Simulation summary

Crystal & Symmetry & Theory & Remark & Result \\
\hline
tetragonal Pb$_2$OPo & P4/nmm & DFT-PBEsol & - & lowest Γ-point phonon frequency excluding acoustic modes (imaginary reported as negative) -79.22 cm⁻¹ \\
monoclinic Ba$_8$Te$_3$SeH$_8$ & C2/m & N12 & doubtful: it includes the strain energy of another functional's geometry & ΔH$_f$ -0.88 eV atom⁻¹ \\